DFT results

We ran DFT-r2SCAN on RbFe2SeS2 in Cmcm, #63 and found that its total magnetic moment per atom is 0.00 μB/atom.